Calculations on a Ni(CH2CHCH2) surface species on NiSi(010) with Ni and Si in the outermost layer (axis lengths b < a < c) with r2SCAN+rVV10//rev-vdW-DF2 (remark: the same calculation in rev-vdW-DF2 missed its lab check) yield an E_form (ref. Ni(s), CH4(g), H2(g)) of 1.24 eV. Calculations on an O atom (bonded to 2 In and 2 Zn; 1.91 Å from the defect) at an O vacancy (charge +2; the missing O was bonded to 3 In and 1 Zn; nearest metals Zn at 1.7 Å, In at 2.6 Å, In at 2.7 Å, In at 2.8 Å and Zn at 3.2 Å) in amorphous indium zinc oxide with an atomic In:Zn ratio of 1:3 with HSE06 on r2SCAN geometries (remark: such values missed their lab check; a learned potential made the glass; includes a lasting rearrangement of the glass) yield an oxygen-17 quadrupolar coupling C_Q of 3.81 MHz.